Computed values

| Compound | Space group | Case | Theory | Remark | Lattice thermal conductivity (T = 300 K, boundary mean free path Λb = 20 nm) [W/m·K] | Lattice thermal conductivity (T = 300 K, boundary mean free path Λb = 100 nm) [W/m·K] | Lattice thermal conductivity (T = 300 K, boundary mean free path Λb = 1000 nm) [W/m·K] |
|---|---|---|---|---|---|---|---|
| 3C-SiC | No. 216 | scandium on the silicon site, charge -1, no free-carrier scattering, 1e20 defects/cm³ | PBEsol (partly with r2SCAN force constants) + T-matrix and Boltzmann transport | the same calculation in r2SCAN missed its lab check on dopants that give free carriers; the defect's scattering is probably a little low; may not be converged in the phonon mesh; from a small supercell, whose images affect the defect strongly | 30.1 | 67.0 | 118 |